low-density a-InGaZnO4 (ρ = 5.24 g/cm³), Ga atom (bonded to 4 O; 2.99 Å from the defect) at interstitial H (charge -1; as H on metal; nearest metals Ga at 1.6 Å, Zn at 1.8 Å, Ga at 3.0 Å, Zn at 3.2 Å and Ga at 3.3 Å) by LAK on r2SCAN geometries (remark: such values missed their lab check; a learned potential made the glass; usually not the lowest form at this charge) -> ⁷¹Ga quadrupole coupling constant (C_Q) 19.3 MHz
amorphous Ga2O3, Ga atom (bonded to 5 O; 3.93 Å from the defect) at interstitial H (charge +1; as a hydroxyl; nearest metals Ga at 2.5 Å, Ga at 2.7 Å, Ga at 2.8 Å, Ga at 2.8 Å and Ga at 2.8 Å) by HSE06 on r2SCAN geometries (remark: such values missed their lab check; a learned potential made the glass; the sign means little, as η is near 1) -> ⁷¹Ga quadrupole coupling constant (C_Q) 11.4 MHz
amorphous In-Ga oxide (In:Ga = 1:2), Ga atom (bonded to 5 O; 3.96 Å from the defect) at an O vacancy (charge 0; the missing O was bonded to 1 In and 3 Ga; nearest metals In at 1.8 Å, Ga at 1.9 Å, Ga at 2.3 Å, Ga at 2.3 Å and Ga at 3.2 Å) by HSE06 on r2SCAN geometries (remark: such values missed their lab check; a learned potential made the glass) -> ⁷¹Ga quadrupole coupling constant (C_Q) -17.9 MHz
a-InGaZnO (In:Ga:Zn = 2:1:1), Ga atom (bonded to 4 O; 2.95 Å from the defect) at interstitial H (charge -1; as a hydroxyl; nearest metals In at 2.7 Å, In at 2.8 Å, In at 2.9 Å, Ga at 2.9 Å and Ga at 2.9 Å) by r2SCAN meta-GGA (remark: such values missed their lab check; a learned potential made the glass; metals trap two of the electrons, and in HSE06 such forms are almost never as stable as charge +1; includes a lasting rearrangement of the glass) -> ⁷¹Ga quadrupole coupling constant (C_Q) 12.9 MHz, EFG tensor asymmetry 0.74
a-InGaZnO (In:Ga:Zn = 1:2:1), Ga atom (bonded to 4 O; 3.87 Å from the defect) at an O vacancy (charge +2; the missing O was bonded to 3 Ga; nearest metals Ga at 2.5 Å, Ga at 2.7 Å, Ga at 3.3 Å, Zn at 3.3 Å and Zn at 3.4 Å) by LAK on r2SCAN geometries (remark: such values missed their lab check; a learned potential made the glass; includes a lasting rearrangement of the glass) -> ⁷¹Ga quadrupole coupling constant (C_Q) 13.3 MHz
a-InGaZnO (In:Ga:Zn = 1:3:2), Ga atom (bonded to 4 O; 3.58 Å from the defect) at interstitial H (charge +1; as a hydroxyl; nearest metals Zn at 2.5 Å, In at 2.7 Å, Zn at 2.8 Å, Ga at 3.0 Å and Zn at 3.0 Å) by r2SCAN meta-GGA (remark: such values missed their lab check; a learned potential made the glass) -> ⁷¹Ga quadrupole coupling constant (C_Q) 8.5 MHz, EFG tensor asymmetry 0.64
amorphous GaZnO_x (Ga/Zn = 5/1), Ga atom (bonded to 4 O at 1.79 to 1.89 Å) (the higher in coupling of 2 such), non-defective cell, melt-quench realization 2 by r2SCAN meta-GGA (remark: such values missed their lab check; a learned potential made the glass) -> ⁷¹Ga quadrupole coupling constant (C_Q) 19.6 MHz, EFG tensor asymmetry 0.85
amorphous InGaO_x (In/Ga = 1/1), Ga atom (with a share of the trapped electrons; neighbours O at 1.86, 1.88 and 1.97 Å; nearest metal Ga at 2.58 Å; 1.53 Å from the defect) at an O vacancy (charge 0; the missing O was bonded to 1 In and 2 Ga; nearest metals Ga at 1.5 Å, Ga at 1.6 Å, In at 2.3 Å, In at 3.5 Å and Ga at 3.6 Å) by HSE06 on r2SCAN geometries (remark: such values missed their lab check; a learned potential made the glass; includes a lasting rearrangement of the glass) -> ⁷¹Ga quadrupole coupling constant (C_Q) 24.8 MHz, EFG tensor asymmetry 0.41
amorphous GaZnO_x (Ga/Zn = 1/1), Ga atom (bonded to 4 O; 3.13 Å from the defect) at interstitial H (charge -1; as H on metal; nearest metals Zn at 1.6 Å, Zn at 1.9 Å, Ga at 2.2 Å, Ga at 3.0 Å and Ga at 3.1 Å) by HSE06 on r2SCAN geometries (remark: such values missed their lab check; a learned potential made the glass; usually not the lowest form at this charge) -> ⁷¹Ga quadrupole coupling constant (C_Q) -15.7 MHz
a-InGaZnO (In:Ga:Zn = 1:1:4), Ga atom (bonded to 4 O; 3.81 Å from the defect) (the higher in coupling of 2 such) at interstitial H (charge -1; as H on metal; nearest metals Zn at 1.6 Å, Zn at 1.7 Å, Zn at 2.9 Å, Ga at 3.2 Å and In at 3.5 Å) by r2SCAN meta-GGA (remark: such values missed their lab check; a learned potential made the glass; usually not the lowest form at this charge; includes a lasting rearrangement of the glass) -> ⁷¹Ga quadrupole coupling constant (C_Q) 12.7 MHz, EFG tensor asymmetry 0.59